1. trigonal RuCu5Al4 in No. 156: hybrid DFT (HSE06) E_form 0.0 eV per atom
2. cubic IrRhZnGa in No. 216: DFT (r2SCAN) E_form -0.6 eV per atom
3. trigonal Sn2Mo2S3Se5 in No. 156: rev-vdW-DF2 E_form -0.4 eV per atom
4. HfSn2S2Se4 in P3m1: vdW-DF2 E_form -0.7 eV per atom
5. trigonal Cr2FeCo9N3 in No. 164: SevenNet-l3i5 (machine-learned potential) E_form 0.0 eV per atom
6. orthorhombic Li2CdSiSe4 in No. 31: DFT (LDA) (remark: doubtful: it includes the strain energy of another functional's geometry) E_form -0.8 eV per atom
7. TlTaO4 in P2/c: DFT (PBEsol) E_form -2.0 eV per atom
8. rhombohedral Sn2SiGe2 in No. 160: DFT (LDA) (remark: doubtful: it includes the strain energy of another functional's geometry) E_form 0.1 eV per atom
9. Cd2Hg3S5 in R3m: DFT (PBEsol) E_form -0.4 eV per atom
10. tetragonal K2MoOCl5 in No. 107: hybrid DFT (HSE06) E_form -1.7 eV per atom
11. rhombohedral Ti3NiS6 in No. 148: WC (remark: doubtful: it includes the strain energy of another functional's geometry) E_form -1.3 eV per atom
12. Ta12IrRh3 in Fm-3: PET-OMat-S (machine-learned potential) E_form -0.4 eV per atom
13. rhombohedral LaAlS3 in No. 167: PBEsol+D3 E_form -1.8 eV per atom
14. hexagonal Ta2MoCrN4 in No. 187: DFT (PBEsol) E_form -0.8 eV per atom
15. orthorhombic Pt3Sn in No. 59: DFT (r2SCAN) E_form -0.3 eV per atom [observed: Pt3Sn (phase not stated): formation enthalpy -200 kJ/mol, or -0.52 eV/atom]
16. cubic Ru2CoSn in No. 216: PET-OMat-S (machine-learned potential) E_form 0.3 eV per atom
17. orthorhombic SrMg2Hg6 in No. 71: SevenNet-l3i5 (machine-learned potential) E_form -0.2 eV per atom
18. La2Mo2C3 in C2/m: DFT (PBEsol) E_form -0.2 eV per atom
19. In2CF2 in R-3m: RPA@r2SCAN E_form -0.9 eV per atom
20. rhombohedral Sc2AsSb in No. 166: DFT (r2SCAN) E_form -1.4 eV per atom
21. stannite-type Ag2ZnSnS4: DFT (PBEsol) E_form -0.4 eV per atom
22. trigonal Cs2MoI6 in No. 164: DFT (r2SCAN) E_form -1.1 eV per atom
23. AgGaSe2 in P-4m2: PBEsol+D3(BJ) E_form -0.3 eV per atom [observed: AgGaSe2 (I-42d): formation enthalpy -239.4 kJ/mol (298 K, EMF)]
24. tetragonal Ba4Sb2S in No. 139: DFT (r2SCAN) E_form -1.5 eV per atom